First-principles data

According to PBEsol, Sc2RuCu2 (I4/mmm) has a density of states within about 0.2 eV of the Fermi level of 0.414 states/eV per atom, a shear modulus (Hill average) of 61.23 GPa, a Young's modulus (Hill average) of 158.6 GPa, an elastic constant C11 of 213.7 GPa, an elastic constant C12 of 91.13 GPa and an elastic constant C13 of 89.56 GPa. At the r2SCAN level, Ru7Ir (Fm-3m) shows a density of states within about 0.2 eV of the Fermi level of 0.950 states/eV per atom. At the HSE06 level, Mn2B2Si (Cmmm) (-0.8% biaxial strain in the (001) plane) shows a density of states within about 0.2 eV of the Fermi level of 0.186 states/eV per atom, an energy relative to the unstrained cell of 2.521 meV/atom and a mean in-plane stress, positive in tension of -6.181 GPa. At the WC level, NaInSi (P4/nmm) shows a density of states within about 0.2 eV of the Fermi level of 0.164 states/eV per atom. At the r2SCAN level, ScZrN2 (P4/mmm) (-0.5% uniaxial strain along [110]) shows a density of states within about 0.2 eV of the Fermi level of 0.214 states/eV per atom, a mean Fermi velocity of 8.959 10⁵ m/s, an energy relative to the unstrained cell of 0.434 meV/atom and a uniaxial stress, positive in tension of -2.395 GPa. At the PBEsol+SOC level, Ni3Pt5Ir (P31m) shows a density of states within about 0.2 eV of the Fermi level of 1.679 states/eV per atom, a largest spin moment on one atom of 0.655 μB and a largest orbital moment on one atom, in size of 0.048 μB. At the AM05 level, Ir3CoTa2 (R-3m) shows a density of states within about 0.2 eV of the Fermi level of 1.282 states/eV per atom. According to MS-B86bl, Y2SbSe (P4/mmm) has a density of states within about 0.2 eV of the Fermi level of 0.354 states/eV per atom and a mean Fermi velocity of 7.211 10⁵ m/s.